Simulation summary

DFT (r2SCAN) predicts that technetium at the hafnium position in monoclinic HfO2 in No. 14 (total magnetic moment 2 μB for q = +1 and 3 μB for q = 0) (remark: this method missed its lab check) has an ε(0/+) − Ev of 1.43 eV and an Ec − ε(0/+) of 3.15 eV.
hybrid DFT (HSE06) gives germanium at the hafnium position in orthorhombic HfZrO4 in No. 65 (remark: the carriers may be the host's own; a charge may not be stable; the host's gap may be too narrow) an ε(0/2+) − Ev of 0.49 eV and an Ec − ε(0/2+) of 4.83 eV.
r²SCAN with HSE06 band edges predicts that interstitial Ni in Pb2ZrTiO6 in R3m (remark: a lower state may be missing; less sure for a partly filled d or f shell; the host's gap is unsure) has an ε(0/+) − Ev of 3.19 eV and an Ec − ε(0/+) of 0.69 eV.
rev-vdW-DF2 gives interstitial Ga inside the layer in free-standing monolayer GaTe (remark: the same atoms are lower as another defect; one charge is never the lowest in HSE06 (negative U); such values missed their lab check) an ε(0/+) − Ev of 1.06 eV, an Ec − ε(0/+) of 0.39 eV, a vacuum-referenced (+1/0) charge transition level of -4.44 eV, an ε(-/0) − Ev of 0.99 eV, an Ec − ε(-/0) of 0.46 eV and a vacuum-referenced (0/-1) charge transition level of -4.51 eV.
DD-r²SCAN gives phosphorus at the oxygen position in α-Al2O3 in No. 167 (total magnetic moment 0 μB for q = +1 and 1 μB for q = 0) an ε(0/+) − Ev of 4.62 eV and an Ec − ε(0/+) of 5.53 eV.
hybrid DFT (HSE06) predicts that germanium at the hafnium position in 1T-HfS2 in No. 164 (remark: a charge may not be stable) has an ε(0/2+) − Ev of 0.10 eV, an Ec − ε(0/2+) of 1.74 eV, an ε(-/0) − Ev of 1.20 eV, an Ec − ε(-/0) of 0.63 eV, an ε(2-/-) − Ev of 1.25 eV and an Ec − ε(2-/-) of 0.59 eV.
HISS gives a silicon vacancy in sinoite (Si2N2O) (spin magnetic moments of 0 and 1 μB in charge states 0 and -1, respectively, metastable in charge state 0) (remark: one charge is never the lowest (negative U); this method missed its lab check) an ε(-/0) − Ev of 1.39 eV and an Ec − ε(-/0) of 6.04 eV.
DFT (r2SCAN) predicts that tantalum at an interstitial site in 4H-SiC (most favourable atomic arrangement for each defect charge) (remark: not checked against measurements) has an ε(+/2+) − Ev of 1.20 eV, a pressure derivative of the (+2/+1) level position above the valence-band maximum of 1 meV/GPa and a pressure derivative of the (+2/+1) level depth below the conduction-band minimum of 1 meV/GPa.
G0W0@r²SCAN + r²SCAN relaxation energies predicts that arsenic at an interstitial site in YAG (Y3Al5O12) (remark: a lower state may be missing; the host's gap may be too narrow; not converged with the cell's size; not checked against measurements) has an ε(-/+) − Ev of 5.05 eV.
hybrid DFT (HSE06) gives erbium at the lanthanum position in hexagonal La2O3 (remark: r2SCAN misplaces the host's 4f levels; the carriers may be the host's own; a charge may not be stable; the host's gap may be too narrow) an ε(0/2+) − Ev of 0.97 eV and an Ec − ε(0/2+) of 4.30 eV.
hybrid DFT (HSE06) gives antimony at the indium position in monoclinic InAl7N8 in No. 8 (alloy with ordered site occupancies) (remark: a charge may not be stable; the host's gap may be too narrow) an ε(+/2+) − Ev of 3.20 eV, an Ec − ε(+/2+) of 1.35 eV, an ε(0/+) − Ev of 3.23 eV, an Ec − ε(0/+) of 1.32 eV, an ε(-/0) − Ev of 4.55 eV and an Ec − ε(-/0) of 0.00 eV.
r²SCAN+rVV10 with HSE06 band edges + a polaron self-interaction correction predicts that phosphorus at an interstitial site in zinc blende ZnTe (remark: a lower state may be missing; spin-orbit coupling matters here, and is left out; may be too deep; a charge may not be stable) has an ε(-/0) − Ev of 1.08 eV and an Ec − ε(-/0) of 1.24 eV.
hybrid DFT (HSE06) gives boron at the tellurium position in paratellurite (TeO2) (remark: the host's gap may be too narrow) an ε(-/+) − Ev of 0.84 eV and an Ec − ε(-/+) of 3.37 eV.
G0W0@r²SCAN + r²SCAN+rVV10 relaxation energies gives beryllium at the tungsten position in 2H-WSe2 (remark: a lower state may be missing; a doubtful quasiparticle; not converged with the cell's size; not checked against measurements) an ε(2-/-) − Ev of 1.04 eV.
DFT (r2SCAN) gives an extra Ni atom in amorphous Al2O3 (mean over cells' lowest sites) (remark: not checked against measurements; a learned potential made the glass) an ε(+/2+) − Ev of 2.00 eV, an ε(0/+) − Ev of 3.16 eV and an ε(-/0) − Ev of 4.02 eV.
DD-r²SCAN predicts that arsenic at the gallium position in wurtzite GaN (most favourable atomic arrangement for each defect charge) (remark: not checked against measurements) has an ε(0/2+) − Ev of 2.99 eV, a pressure derivative of the (+2/0) level position above the valence-band maximum of 17 meV/GPa and a pressure derivative of the (+2/0) level depth below the conduction-band minimum of 20 meV/GPa.
hybrid DFT (HSE06) predicts that tantalum at the germanium position in orthorhombic GeSe (remark: spin-orbit coupling matters here, and is left out; less sure for a partly filled d or f shell) has an ε(-/0) − Ev of 1.04 eV and an Ec − ε(-/0) of 0.33 eV.
HISS predicts that tellurium at the oxygen position in β-Ga2O3 in No. 12 (3-coordinate O site, mean O–Ga bond length 1.91 Å, spin-only moments 0 μB (charge +2) and 1 μB (charge +1)) (remark: one charge is never the lowest (negative U); this method missed its lab check) has an ε(+/2+) − Ev of 2.97 eV and an Ec − ε(+/2+) of 2.42 eV.
rev-vdW-DF2 gives substitutional P on the S site in freestanding 1T-ZrS2 monolayer (remark: such values missed their lab check) an ε(+/2+) − Ev of -0.12 eV, an Ec − ε(+/2+) of 1.26 eV, a vacuum-referenced (+2/+1) charge transition level of -6.72 eV, an ε(-/+) − Ev of 0.36 eV, an Ec − ε(-/+) of 0.77 eV and a vacuum-referenced (+1/-1) charge transition level of -6.23 eV.
r²SCAN+rVV10 + spin-orbit coupling gives bismuth atom replacing chlorine in a free-standing BiOCl monolayer (remark: such values missed their lab check) an ε(-/0) − Ev of 1.95 eV, an Ec − ε(-/0) of 0.90 eV, a vacuum-referenced (0/-1) charge transition level of -5.79 eV, an ε(2-/-) − Ev of 2.32 eV, an Ec − ε(2-/-) of 0.53 eV and a vacuum-referenced (-1/-2) charge transition level of -5.42 eV.
r²SCAN with HSE06 band edges + a polaron self-interaction correction gives yttrium at the gallium position in monoclinic GaAl7N8 in No. 8 (alloy with ordered site occupancies) (remark: less sure for a partly filled d or f shell; the host's gap may be too narrow) an ε(0/+) − Ev of 0.46 eV and an Ec − ε(0/+) of 4.77 eV.
r²SCAN with HSE06 band edges + a polaron self-interaction correction gives lithium at an interstitial site in rutile (TiO2) (remark: a lower state may be missing; the host's gap is unsure) an ε(0/+) − Ev of 3.27 eV and an Ec − ε(0/+) of 0.10 eV.
DFT (r2SCAN) predicts that an oxygen vacancy in hafnon (HfSiO4) (total magnetic moment 0 μB for q = -2 and 1 μB for q = -3) (remark: the spin is unsure; a lower electronic state was found; this method missed its lab check) has an ε(3-/2-) − Ev of 5.74 eV and an Ec − ε(3-/2-) of 0.25 eV.
r²SCAN+rVV10 + spin-orbit coupling predicts that an adatom of Ag on free-standing monolayer 1T-SnS2 (remark: depends on the cell's size; a carrier spreads over the cell; such values missed their lab check) has an ε(0/+) − Ev of 1.48 eV, an Ec − ε(0/+) of 0.48 eV and a vacuum-referenced (+1/0) charge transition level of -5.63 eV.
r²SCAN with HSE06 band edges gives iron at the magnesium position in MgAl2O4 spinel (remark: less sure for a partly filled d or f shell; the host's gap may be too narrow; this method missed its lab check) an ε(0/+) − Ev of 3.78 eV, an Ec − ε(0/+) of 3.40 eV, an ε(-/0) − Ev of 6.72 eV and an Ec − ε(-/0) of 0.46 eV.
hybrid DFT (HSE06) predicts that the vacancy-phosphorus pair (V_O–P_Si) in α-quartz SiO2 (spin magnetic moments of 0 and 1 μB in charge states +1 and 0, respectively, metastable in charge state 0) has an ε(0/+) − Ev of 5.57 eV and an Ec − ε(0/+) of 2.25 eV.
hybrid DFT (HSE06) gives substitutional Ta on the Mo site next to Se vacancy in freestanding 2H-MoSe2 monolayer (remark: the defect holds the carrier little better than the perfect sheet does; such values missed their lab check) an ε(2-/-) − Ev of 2.34 eV, an Ec − ε(2-/-) of -0.37 eV and a vacuum-referenced (-1/-2) charge transition level of -3.38 eV.
DD-RSH-CAM predicts that phosphorus at the sulfur position in zinc blende CdS in No. 216 (remark: a charge may not be stable; this method missed its lab check) has an ε(2+/3+) − Ev of 0.16 eV, an Ec − ε(2+/3+) of 2.52 eV, an ε(+/2+) − Ev of 0.76 eV, an Ec − ε(+/2+) of 1.92 eV, an ε(0/+) − Ev of 0.99 eV and an Ec − ε(0/+) of 1.69 eV.
DFT (r2SCAN) predicts that a vacancy of Al next to a vacancy of O in rhombohedral LaAlO3 in R-3c (in its lowest form at each charge) (remark: not checked against measurements) has an ε(3-/2-) − Ev of 3.92 eV.
hybrid DFT (HSE06) predicts that the hydrogen-carbon pair (H_i–C_Si) in beta-Si3N4 (total magnetic moment 0 μB for q = -1 and 1 μB for q = -2) (remark: it has rearranged away from the named sites; one charge is never the lowest (negative U)) has an ε(2-/-) − Ev of 4.89 eV and an Ec − ε(2-/-) of 0.87 eV.
HSE06 on r²SCAN geometries predicts that a single Mg interstitial in silicon-rich amorphous SiN:H with 13% H content (most stable site in each amorphous cell, cell-averaged) (remark: not checked against measurements; the glass is a bond-switching model) has an ε(0/2+) − Ev of 1.30 eV.
DD-RSH-CAM predicts that carbon at the fluorine position in alpha-AlF3 in No. 167 (remark: the host's gap may be too wide) has an ε(-/0) − Ev of 10.20 eV, an Ec − ε(-/0) of 5.32 eV, an ε(2-/-) − Ev of 13.01 eV, an Ec − ε(2-/-) of 2.51 eV, an ε(3-/2-) − Ev of 13.66 eV and an Ec − ε(3-/2-) of 1.86 eV.